{"compound": "pristine am-Al2O3 surface", "system": "surface Al atom (bonded to 5 O; 2.4 Å below the adsorbate-free surface's top heavy atom) beside intact adsorbed acetic acid, surface coverage 0.90 nm⁻²", "method": "r²SCAN ΔSCF on r²SCAN+rVV10 geometries", "remark": "one small patch, and a learned potential made the glass; its calibration, in a metal, may not carry over; at best metastable, as a reacted form is lower", "BE(Al 2p3/2) relative to E_vac of the surface prior to adsorption (single-line experimental calibration) [eV]": 80.19}
{"compound": "AlN(0001) with 0.75 F per top-layer Al atom", "system": "surface Al atom (bonded to F and 3 N; 1.7 Å below the adsorbate-free surface's top heavy atom; one of 2 alike) beside intact adsorbed WF6, surface coverage 1.00 nm⁻²", "method": "PBEsol ΔSCF on r²SCAN+rVV10 geometries", "remark": "its lab check passed, but had no case like this; the slab has an unscreened polarization field; the slab's own field lowers the top's lines by roughly 0.55 eV against the substrate's; its calibration, in a metal, may not carry over; a bond of the surface opens", "BE(Al 2p3/2) relative to E_vac of the surface prior to adsorption (single-line experimental calibration) [eV]": 79.53}